r2SCAN+rVV10 run on 2H-MoS2 (P63/mmc), H on S's site (remark: the spin is unsure) finished: number of unpaired electrons in the +1 charge state = 0.0, number of unpaired electrons in the 0 charge state = 1, number of unpaired electrons in the -1 charge state = 2, on-site magnetic moment of H in the 0 charge state, integrated over the PAW sphere = -0.01 μB, on-site magnetic moment of H in the -1 charge state, integrated over the PAW sphere = -0.02 μB
r2SCAN meta-GGA run on Dy2O3 (dysprosium sesquioxide) (Ia-3), substitutional N on the O site (N_O) (remark: the spin is unsure; 4f moments left out) finished: number of unpaired electrons in the +3 charge state = 2, number of unpaired electrons in the +2 charge state = 1, number of unpaired electrons in the 0 charge state = 1, number of unpaired electrons in the -1 charge state = 0.0, on-site magnetic moment of N in the +3 charge state, integrated over the PAW sphere = 0.88 μB, on-site magnetic moment of N in the +2 charge state, integrated over the PAW sphere = 0.46 μB
r2SCAN+rVV10 run on h-boron nitride, Mn at an interstitial site (Mn_i) (remark: a lower state may be missing) finished: number of unpaired electrons in the +2 charge state = 5, number of unpaired electrons in the +1 charge state = 4, number of unpaired electrons in the 0 charge state = 3, number of unpaired electrons in the -1 charge state = 2, on-site magnetic moment of Mn in the +2 charge state, integrated over the PAW sphere = 4.42 μB, on-site magnetic moment of Mn in the +1 charge state, integrated over the PAW sphere = 3.71 μB
r2SCAN meta-GGA run on AlN (aluminium nitride), Ru at an interstitial site (Ru_i) (remark: the spin is unsure; a lower state may be missing) finished: number of unpaired electrons in the +3 charge state = 1, number of unpaired electrons in the +2 charge state = 0.0, number of unpaired electrons in the +1 charge state = 1, number of unpaired electrons in the 0 charge state = 2, number of unpaired electrons in the -1 charge state = 1, number of unpaired electrons in the -2 charge state = 0.0
r2SCAN meta-GGA run on α-AlF3 (R-3c), interstitial Co (remark: a lower state may be missing) finished: number of unpaired electrons in the +2 charge state = 3, number of unpaired electrons in the +1 charge state = 2, number of unpaired electrons in the -1 charge state = 2, number of unpaired electrons in the -2 charge state = 1, on-site magnetic moment of Co in the +2 charge state, integrated over the PAW sphere = 2.77 μB, on-site magnetic moment of Co in the +1 charge state, integrated over the PAW sphere = 1.92 μB
r2SCAN meta-GGA run on ferroelectric LiNbO3 (R3c), N on O's site finished: number of unpaired electrons in the +5 charge state = 0.0, number of unpaired electrons in the +4 charge state = 1, number of unpaired electrons in the -1 charge state = 0.0, on-site magnetic moment of N in the +4 charge state, integrated over the PAW sphere = 0.43 μB
r2SCAN meta-GGA run on fluorite ceric oxide, N at an interstitial site (N_i) (remark: the spin is unsure; a lower state may be missing) finished: number of unpaired electrons in the +3 charge state = 0.0, number of unpaired electrons in the +2 charge state = 1, number of unpaired electrons in the +1 charge state = 0.0, number of unpaired electrons in the -1 charge state = 0.0, number of unpaired electrons in the -3 charge state = 0.0, on-site magnetic moment of N in the +2 charge state, integrated over the PAW sphere = 0.35 μB
r2SCAN meta-GGA run on Si2CN4 (silicon carbodiimide nitride) (Aea2), As at an interstitial site (As_i) (remark: the spin is unsure; a lower state may be missing) finished: number of unpaired electrons in the -3 charge state = 0.0, on-site magnetic moment of As in the +2 charge state, integrated over the PAW sphere = 0.39 μB, on-site magnetic moment of As in the 0 charge state, integrated over the PAW sphere = 0.41 μB, on-site magnetic moment of As in the -2 charge state, integrated over the PAW sphere = 0.41 μB
r2SCAN meta-GGA run on wurtzite beryllium monoxide, substitutional N on the O site (N_O) (remark: the spin is unsure) finished: number of unpaired electrons in the +4 charge state = 1, number of unpaired electrons in the +3 charge state = 2, number of unpaired electrons in the +2 charge state = 1, number of unpaired electrons in the +1 charge state = 2, number of unpaired electrons in the 0 charge state = 1, number of unpaired electrons in the -1 charge state = 0.0
r2SCAN meta-GGA run on GaN (gallium mononitride), Pt at an interstitial site (Pt_i) (remark: the spin is unsure; a lower state may be missing) finished: number of unpaired electrons in the +4 charge state = 0.0, number of unpaired electrons in the +2 charge state = 0.0, number of unpaired electrons in the +1 charge state = 1, number of unpaired electrons in the 0 charge state = 0.0, on-site magnetic moment of Pt in the +1 charge state, integrated over the PAW sphere = 0.29 μB
r2SCAN meta-GGA run on corundum (aluminum(III) oxide), Au at an interstitial site (Au_i) (remark: the spin is unsure; a lower state may be missing) finished: number of unpaired electrons in the -1 charge state = 0.0
r2SCAN meta-GGA run on polar orthorhombic zirconium(IV) oxide, substitutional Rh on the Zr site (Rh_Zr) (remark: the spin is unsure) finished: number of unpaired electrons in the +3 charge state = 2, number of unpaired electrons in the +2 charge state = 3, number of unpaired electrons in the +1 charge state = 2, number of unpaired electrons in the 0 charge state = 1, number of unpaired electrons in the -1 charge state = 0.0, number of unpaired electrons in the -2 charge state = 1
r2SCAN meta-GGA run on ZnInGaO4 (IGZO) (R3m), substitutional Be on the Zn site (Be_Zn) finished: number of unpaired electrons in the +3 charge state = 1, number of unpaired electrons in the +1 charge state = 1, number of unpaired electrons in the 0 charge state = 0.0, on-site magnetic moment of Be in the +3 charge state, integrated over the PAW sphere = -0.01 μB
r2SCAN meta-GGA run on YAl3N4 (Cm), substitutional H on the N site (H_N), ordered alloy structure, 2a position with a local environment of 2 Al and 2 Y, site–neighbour distances averaging 1.99 Å finished: number of unpaired electrons in the +2 charge state = 0.0, number of unpaired electrons in the +1 charge state = 1, number of unpaired electrons in the 0 charge state = 0.0, on-site magnetic moment of H in the +1 charge state, integrated over the PAW sphere = 0.00 μB
r2SCAN meta-GGA run on ZnSe (zinc monoselenide), Fe at an interstitial site (Fe_i) (remark: a lower state may be missing) finished: number of unpaired electrons in the +2 charge state = 4, number of unpaired electrons in the +1 charge state = 3, number of unpaired electrons in the 0 charge state = 2, on-site magnetic moment of Fe in the +2 charge state, integrated over the PAW sphere = 3.32 μB, on-site magnetic moment of Fe in the +1 charge state, integrated over the PAW sphere = 2.84 μB, on-site magnetic moment of Fe in the 0 charge state, integrated over the PAW sphere = 2.23 μB
r2SCAN+rVV10 run on GaSb (gallium(III) antimonide), substitutional C on the Ga site (C_Ga) finished: number of unpaired electrons in the -1 charge state = 0.0
r2SCAN meta-GGA run on CaF2 (Fm-3m), Ge on Ca's site finished: number of unpaired electrons in the +2 charge state = 0.0, number of unpaired electrons in the 0 charge state = 0.0, number of unpaired electrons in the -1 charge state = 1, number of unpaired electrons in the -2 charge state = 0.0, number of unpaired electrons in the -3 charge state = 1, number of unpaired electrons in the -4 charge state = 0.0
r2SCAN meta-GGA run on rutile magnesium difluoride, C at an interstitial site (C_i) (remark: the spin is unsure; a lower state may be missing; the guest may have taken a host atom's site) finished: number of unpaired electrons in the -3 charge state = 1, on-site magnetic moment of C in the -3 charge state, integrated over the PAW sphere = 0.38 μB
r2SCAN meta-GGA run on GaP (gallium monophosphide), substitutional Si on the Ga site (Si_Ga) finished: number of unpaired electrons in the +1 charge state = 0.0, number of unpaired electrons in the 0 charge state = 1, on-site magnetic moment of Si in the 0 charge state, integrated over the PAW sphere = 0.08 μB
r2SCAN meta-GGA run on B-diniobium pentoxide, H at an interstitial site (H_i) (remark: a lower state may be missing) finished: number of unpaired electrons in the +1 charge state = 0.0, number of unpaired electrons in the 0 charge state = 1
r2SCAN meta-GGA run on ordered Ge0.25Si0.75 (P-4m2), substitutional O on the Ge site (O_Ge), ordered phase of the alloy finished: number of unpaired electrons in the 0 charge state = 0.0, number of unpaired electrons in the -1 charge state = 1, on-site magnetic moment of O in the -1 charge state, integrated over the PAW sphere = 0.01 μB
r2SCAN+rVV10 run on monoclinic diarsenic triselenide (P21/c), substitutional F on the Se site (F_Se), 4e site, 2-fold As coordination, ⟨d⟩ = 2.41 Å finished: number of unpaired electrons in the +1 charge state = 0.0, number of unpaired electrons in the 0 charge state = 1, number of unpaired electrons in the -1 charge state = 0.0, on-site magnetic moment of F in the 0 charge state, integrated over the PAW sphere = 0.01 μB
r2SCAN meta-GGA run on cubic yttrium sesquioxide (Ia-3), substitutional Sn on the Y site (Sn_Y), Wyckoff 8a site, 6-fold coordinated by O, mean neighbour distance 2.28 Å finished: number of unpaired electrons in the +1 charge state = 0.0, number of unpaired electrons in the -1 charge state = 0.0, number of unpaired electrons in the -2 charge state = 1, number of unpaired electrons in the -3 charge state = 0.0, on-site magnetic moment of Sn in the -2 charge state, integrated over the PAW sphere = 0.23 μB
r2SCAN meta-GGA run on C (carbon) (Fd-3m), substitutional Ti (Ti_C) finished: number of unpaired electrons in the +1 charge state = 1, number of unpaired electrons in the 0 charge state = 0.0, number of unpaired electrons in the -1 charge state = 1, on-site magnetic moment of Ti in the +1 charge state, integrated over the PAW sphere = 0.30 μB, on-site magnetic moment of Ti in the -1 charge state, integrated over the PAW sphere = 0.74 μB